Computed values

We ran r2SCAN+D4 on a neutral magnesium monovacancy (V_Mg) (6-fold site) in C14 CaMg2 (36 atoms per supercell) and found that its electronic DOS in a window of about ±0.4 eV centered on the Fermi energy is 0.612 states/eV per atom.
When monoclinic MgCdZn2Te4 (Cm) is calculated with HSE06@PBE, the calculated band gap is 1.87 eV.